1. trigonal TiTa₂C₃ in P-3m1: PBEsol density of states within about 0.4 eV of the Fermi level 0.306 states/eV per atom
2. orthorhombic MoW₂NbS₈ in Pmm2: HSE06+D3(BJ) density of states within about 0.4 eV of the Fermi level 0.201 states/eV per atom